rutile TiO2 (space group P42/mnm), Pt on Ti's site, charge -2, atom: Ti with 6 O at 1.89 to 2.00 Å, 3.6 Å from the defect / r²SCAN ΔSCF (remark: such values missed their lab check, which had only other elements; the ground state's spin is unsure) / Ti 2p initial-state CLS vs. defect-free bulk -0.56 eV